Simulation summary

According to LDA, the rhombohedral zinc oxide(11-20) surface in R3m, no. 160 (4.8 Å thick film) has a calculated band gap of 1.82 eV. Measurements on bulk ZnO (phase not stated) find a band gap of 3.2 eV (near room temperature). According to HSE, a slab model of the (110) surface of CdBa (~9 Å thick, outermost Ba replaced by Y) has a calculated band gap of 0.00 eV.